reaction MoCp2Cl2* + O* → Mo(cyclo[CCHCHCHCH])CpCl2* + OH* on Mo(110)
functional: optB88-vdW//rev-vdW-DF2
remark: the same calculation in rev-vdW-DF2 missed its lab check; the path may rise further; the barrier may be far too high, as the path may not begin at the reactant's lowest pose; only an estimate, as no saddle converged; further bonds break past the saddle
energy barrier measured from the isolated adsorbed reactants: 0.75 eV

the reaction Ru(cod)(CO)3* + O* → Ru(cod)(CO)2* + CO2* on Ru(0001), cod: 1,5-cyclooctadiene
functional: RPBE//rev-vdW-DF2
remark: a ligand is bound by another atom than usual; only an estimate, as no saddle converged
energy barrier measured from the isolated adsorbed reactants: 1.73 eV

elementary step CHCHCHCHCO* + O* → CCHCHCHCO* + OH* on Rh(111)
functional: RPBE//rev-vdW-DF2
energy barrier measured from the isolated adsorbed reactants: 1.50 eV